DFT results

Crystal & Symmetry & Functional & Remark & Formation energy per atom [eV/atom] \\
\hline
Ag3Ni3Sn2 & P4mm & GGA-PBEsol & - & -0.05 \\
Al4PAs2Sb & P3m1 & PET-MAD-S 1.6 (machine-learned potential) & - & -0.50 \\
Si2CGe & P-6m2 & rev-vdW-DF2 & - & 1.20 \\
MnPb & P213 & GGA-PBEsol & - & 0.53 \\
LiFe2CuO6 & R32 & AM05 & not the ground state & -1.11 \\
LaGe2NbO6 & Amm2 & GGA-PBE & - & -2.20 \\
NbWS3Te & P3m1 & PBE+D3(BJ) & - & -0.84 \\
CSi9 & Imm2 & GGA-PBEsol & - & 0.10 \\
Gd2Fe3Si6 & Cmmm & PBE+U & - & -0.37 \\
BaLaInO4 & I4mm & GGA-PBEsol & - & -2.62 \\
In3P2As & P3m1 & GGA-PBE & doubtful: it includes the strain energy of another functional's geometry & -0.23 \\
Sc2InAlN4 & C2/m & GGA-PBEsol & - & -1.50 \\
LuTaO4 & P21 & GGA-PBEsol & doubtful & -3.25 \\
NaV6Au2O12 & P-3 & PBE+U & - & -1.92 \\
CoNiSi2 & Pmc21 & r²SCAN & doubtful: it includes the strain energy of another functional's geometry & -0.46 \\
GaInBAs3 & P63mc & PBE+D3(BJ) & - & 0.24 \\
Ba2NdFe3O7 & Fmmm & PBE+U & - & -2.48 \\
Nb2Se5 & Pmmn & DFT-LDA & - & -0.37 \\
CuCoAl2 & P4/mmm & PET-OMat-S (machine-learned potential) & - & -0.39 \\
InGaAl2P4 & P1 & DFT-LDA & - & -0.46 \\
ordered Hf0.25Ti0.75Si2 & Amm2 & GGA-PBEsol & doubtful: it includes the strain energy of another functional's geometry & -0.65 \\
Sn2WMoS8 & Pmm2 & rev-vdW-DF2 & doubtful: it includes the strain energy of another functional's geometry & -0.46 \\
Pt2PdNiSi4 & Pm & SevenNet-0 (machine-learned potential) & - & -0.60 \\
ordered NiGe0.25Si0.75 & R3 & SevenNet-l3i5 (machine-learned potential) & - & -0.37 \\